Calculated properties

Formula & Symmetry & Functional & Incompressibility [GPa] \\
\hline
Ca7Au3 & Pbca & r2SCAN & 33 \\
CuC₂H₄SI & P4/n, tetragonal & r2SCAN+rVV10 & 15 \\